Computed values

| Compound | System | Theory | Result |
|---|---|---|---|
| TS‡ of the gas-phase silylation SiH2Cl2 + Ta(N(CH3)2)5 → HN(CH3)2 + Ta(N(CH3)2)4(SiHCl2) | singlet path, step 2 of 2 | ωB97X-D3(BJ) | d(H–N) for the bond formed by the reaction 1.02 Å; hydrogen-nitrogen bond order from Mayer analysis for the bond that the reaction forms 0.89 |
| reactant complex of the gas-phase protolysis Sc(Me-amd)Cp2 + CH3OH → Sc(CH3O)Cp2 + HMe-amd | singlet; HMe-amd: N,N'-dimethylacetamidine, Me-amd: N,N'-dimethylacetamidinate | ωB97X-D3(BJ) | d(H–N) for the bond formed by the reaction 2.03 Å; hydrogen-nitrogen bond order from Mayer analysis for the bond that the reaction forms 0.00 |
| product-side complex of the gas-phase protolysis Sb(N(CH3)2)3 + CH3OH = Sb(N(CH3)2)2(CH3O) + HN(CH3)2 | singlet | ωB97X-D3(BJ) | d(H–N) for the bond formed by the reaction 1.01 Å; hydrogen-nitrogen bond order from Mayer analysis for the bond that the reaction forms 0.96 |
| transition state of the gas-phase protolysis Al(N(CH3)2)3 + N2H4 → Al(N(CH3)2)2(NH2NH) + HN(CH3)2 | singlet path | ωB97X-D3(BJ) | length of the developing hydrogen–nitrogen bond 1.35 Å; Mayer bond index for the forming H-N bond 0.39 |